According to DFT-PBEsol, TiCu2Ga (P63/mmc) has a volume of 13.6 Å^3/atom.